When Hf<sub>2</sub>(CN<sub>2</sub>)F<sub>6</sub> in Cmmm is calculated with r2SCANh, the calculated minimum vertical gap between the valence and conduction bands is 4.51 eV, the calculated band gap including spin-orbit coupling is 4.49 eV, the calculated density is 4.64 g/cm^3 and the energy relative to competing phases is 37 meV per atom.